Computed values

At the ωB97X-D3(BJ) level, gaseous FeBr(CO)4⁺ (singlet, cation of: bromotetracarbonyliron) (remark: a ground state's spin is unsure) shows a Fe-Br internuclear distance of 2.279 Å, a shortest distance from the central iron atom to a ligand carbon atom of 1.835 Å, a longest Fe–C distance from the central atom to a ligand of 1.909 Å, a min ∠Br-Fe-C of 85 deg, a largest bromine–iron–carbon bond angle of 160 deg and a C-Fe-C bond angle (min.) of 93 deg.
At the ωB97X-D3(BJ) level, gaseous FeBr(CO)⁻ (triplet, anion of: bromo(carbonyl)iron) shows a Fe-Br internuclear distance of 2.346 Å, a Fe-C internuclear distance of 1.715 Å and a θ(Br–Fe–C) of 180 deg.